Simulation summary

* NaCrHfTe4 in Cm, no. 8, spins alternating (001) planes: r²SCAN+rVV10 (remark: doubtful: it includes the strain energy of another functional's geometry) E − E(FM start) -9.33 meV per Cr atom